Simulation summary

formula; system; method; remark; electronic reaction energy [eV]; reaction free energy with each gas at 1 bar (200 °C) [eV]; reaction free energy with each gas at 1 bar (300 °C) [eV]; reaction free energy with each gas at 1 bar (400 °C) [eV]
conversion of one Mo(PF3)6(g) with 6 (CH3)2NNH2(g) to Mo(s), releasing 12 HCN(g), 6 PH3(g) and 18 HF(g); -; RPBE//rev-vdW-DF2; this method missed its lab check, putting depositions too far uphill; 22.87; -1.89; -6.33; -10.77
reaction Ru(C6H6)(tmm)(g) + 8 H2O(g) → Ru(s) + C6H6(g) + 4 CO2(g) + 11 H2(g); tmm: trimethylenemethane; RPBE//rev-vdW-DF2; this method missed its lab check, putting depositions too far uphill; 1.68; -3.88; -4.63; -5.42
reaction RhCp(CO)2(g) + 5 NH3(g) → Rh(s) + 5 HCN(g) + 2 CO(g) + 15/2 H2(g); -; optB88-vdW//rev-vdW-DF2; this method missed its lab check, putting depositions too far uphill; 10.78; 3.47; 2.33; 1.18
reaction Ir(MeCp)(chd)(g) + 63/4 O2(g) → Ir(s) + 12 CO2(g) + 15/2 H2O(g); chd: 1,3-cyclohexadiene; rev-vdW-DF2; this method missed its lab check, putting depositions too far uphill; -66.17; -67.40; -67.74; -68.09